Calculated properties

crystal & system & functional & remark & smallest eigenvalue of the on-site force-constant matrix of Rh [eV/Å²] & intermediate principal on-site spring constant k_mid of rhodium [eV/Å²] & on-site force constant of Rh along the stiffest direction [eV/Å²] \\
\hline
silicon & Rh_Si defect, neutral charge state with 1 unpaired electron & DFT-PBEsol & rough, as its electronic state depends on the k-points & 13.6 & 13.6 & 16.2 \\